Simulation summary

formula	space group	system	functional	remark	result
Bi2CuY(100) surface	P4/nmm	6.7 Å thin film	r2SCAN	-	mean nearest-neighbour distance 2.889 Å; z_max − z_min of the slab's atomic positions 5.124 Å; shortest interatomic distance 2.630 Å
WCoGe	P-62m	(10-10) surface, 10.4 Å film	r²SCAN+rVV10	doubtful: it includes the strain energy of another functional's geometry	E_surf 2.9 J/m2
PtSrO3	R-3	-	BLYP	doubtful: it includes the strain energy of another functional's geometry	formation energy from the elements -1.6 eV/atom
Ga2ZnSe4	P-42m	arsenic dopant on a selenium site (As_Se), on 1 of 16 sublattice sites	PBEsol	-	total magnetic moment per cell 1 μ_B; largest on-site spin moment 0.333 μ_B
ordered Sn4BiAs0.5P1.5	Pm	-	HSE06	-	calculated band gap Eg 0.0 eV
YAuIn	P-62m	(10-10) surface, 19.8 Å film	r2SCAN	-	E_vac − EF 3.5 eV
Pt2CoGe4	C2/m	-	HSE06	-	calculated band gap Eg 0.0 eV
ordered Ga0.875Al0.125As	Fmm2	iron dopant on a gallium site (Fe_Ga) (site 1 of 3), on 1 of 21 sublattice sites	r²SCAN+rVV10	-	total magnetic moment per cell 5 μ_B; largest on-site spin moment 3.581 μ_B
Cu4Co	-	thin film exposing the (0001) face, film thickness ~10 Å, {111}-oriented with respect to the parent cubic axes, Ru in place of the outermost Cu	PBEsol	-	net magnetization 0.4 μ_B/atom
ordered Sn0.6Ge0.4	F222	-	LDA	-	DOS within ~0.4 eV of EF 0.104 states/eV per atom
Al3PtMg3Ge2	P-62m	lead dopant on a germanium site (Pb_Ge), on 1 of 6 sublattice sites	r2SCAN	-	DOS within ~0.4 eV of EF 0.203 states/eV per atom
Sn3GeSi8	P3m1	neutral silicon vacancy defect (Vac_Si) (site 3 of 8), 48-site supercell	PBEsol	doubtful	total magnetic moment per cell 0.480 μ_B; largest on-site spin moment 0.068 μ_B
Co2TiSc(110) surface	Fm-3m	6.4 Å thin film	PBEsol	doubtful	DOS within ~0.2 eV of EF 0.838 states/eV per atom
Ni3Fr2Te4	Fmmm	-	r2SCAN	-	average volume per atom 33 A^3/atom
Pb2V3Ti3O	P1	-	r2SCAN	-	density ρ 8.642 g/cc; mean nearest-neighbour distance 2.231 Å; a 4.630 Å; cell length b 5.771 Å; c-axis length 5.809 Å; mean shortest distance from Ti to any other atom 2.095 Å
InK3Cl6	R-3	neutral chlorine vacancy defect (Vac_Cl), 30-site supercell	HSE06	-	calculated largest energy gap near the Fermi level 2.781 eV; calculated HOMO-LUMO gap 1.223 eV; total magnetic moment per cell 1 μ_B; largest on-site spin moment 0.304 μ_B
Cr3TiTe8	R-3m	two-dimensional structure, 2L	r²SCAN+rVV10	doubtful	E_vac − EF 5.4 eV
ordered YNiAl0.5Ga1.5	Cm	-	PBEsol	-	calculated band gap Eg 0.0 eV
Fe3Ta2Zr	P4/mmm	-	mTASK	-	calculated band gap Eg 0.0 eV
M'-TaLuO4	P2/c	-	r2SCAN	-	mean separation ⟨d⟩ between tantalum and its 6 closest neighbors 2.020 Å
AlZn4Cu3Y2	P-4m2	neutral copper antisite on the zinc site (Cu_Zn) (site 1 of 3), 40-site supercell	r²SCAN+SOC	-	DOS within ~0.4 eV of EF 0.511 states/eV per atom
tetragonal FeSi2(101) surface	-	7.1 Å thin film	r2SCAN	-	DOS within ~0.2 eV of EF 0.389 states/eV per atom
AuMg2Ba	R3m	cadmium dopant on a gold site (Cd_Au), on 1 of 8 sublattice sites	r²SCAN+D3(BJ)-ATM	-	DOS within ~0.4 eV of EF 0.696 states/eV per atom
HgScCsF6	P312	neutral neon interstitial (Ne_i), 27-atom supercell, elemental reference states	SevenNet-0 (machine-learned potential)	-	formation enthalpy -0.2 eV